When Y2PdAl6 (space group P-3m1) is calculated with GGA-PBEsol (remark: without LO-TO splitting), the highest Γ-point phonon frequency is 329 cm^-1.
We ran GGA-PBEsol on tetragonal AgCd₂GaTe₄ (space group I4̄2m) ((001) in-plane biaxial strain of -0.5%) and found that its energy relative to the unstrained structure is 0.226 meV/atom and its average in-plane stress (σxx + σyy)/2 (tensile > 0) is -0.229 GPa.
We ran LDA on Cr3Si-type PtTa₃ and found that its DOS near EF (about ±0.4 eV) is 0.979 states/eV per atom.
When tetragonal Al₂Ga₂In₃Sb₇ (space group I4̄m2) is calculated with r²SCAN (remark: without LO-TO splitting), the highest Γ-point phonon frequency is 321 cm^-1.
We ran MACE-MPA-0 (machine-learned potential) on cubic Br₆Cs₂SrZn (space group Fm3̄m) (remark: without LO-TO splitting) and found that its highest Γ-point phonon frequency is 170 cm^-1.
When tetragonal AuSnSrZn₂ (space group I4mm) is calculated with vdW-DF3-opt1, the DOS near EF (about ±0.2 eV) is 0.368 states/eV per atom.
We ran GGA-PBEsol on cubic InPd (space group Pm3̄m) ((111) in-plane biaxial strain of -1%) (remark: without LO-TO splitting) and found that its highest Γ-point phonon frequency is 156 cm^-1.
We ran PBEsol+DMFT on YFe2P2 (space group I4/mmm) and found that its maximum long-time d-shell magnetic moment in the paramagnetic phase is 0.115 Bohr magnetons, its maximum short-time (τ = 0) d-shell moment is 1.650 Bohr magnetons and its quasiparticle mass enhancement factor m*/mb is 1.232.